Task: estimate the GFN1-xTB (tight binding) result for In2Al2NAs3 [Pmm2] (remark: doubtful: it relaxed to a cell whose proportions differ from the given one's by over 8%).
Answer: volume 20.3 Å³/atom